First-principles data

1. In1 Nb1 O4 [Pnc2, No. 30], (001) in-plane biaxial strain of -2.4%: r2SCAN+D3(BJ) static permittivity 17.9
2. Br4 I2 K2 Te1 [I4/m, No. 87], (001) in-plane biaxial strain of +3%: GGA-PBEsol static permittivity 10.5
3. Al2 Ba2 Ga2 S5 Se3 [P1, No. 1]: GGA-PBEsol static permittivity 9.1
4. Sc2PbZrO6 [R3]: r²SCAN static permittivity 27.3
5. C6 Hf1 Si2 Ti3 [P3m1, No. 156], biaxially strained by +1.5% in the (0001) plane, cell otherwise fixed: GGA-PBEsol (remark: doubtful) static permittivity 24.5
6. K1 Rb1 S5 [Cm, No. 8], lattice parameters set to RbKSe₅ values: GGA-PBEsol (remark: doubtful) static permittivity 10.8
7. scheelite-type HfSiO₄, (110) in-plane biaxial strain of -2.4%: GGA-PBEsol static permittivity 14.9 [measured: unstrained HfSiO4 (amorphous): static permittivity = 15]
8. Cs2CaCl2I2 [I4/mmm]: GGA-PBEsol static permittivity 6.8